Computed values

When tetragonal MgZn4Te4Se [I-4] is calculated with hybrid DFT (HSE06) (remark: doubtful: it includes the strain energy of another functional's geometry), the E_mix (ref. MgZn4Se5 and MgZn4Te5, both I-4) is 18.06 meV/atom.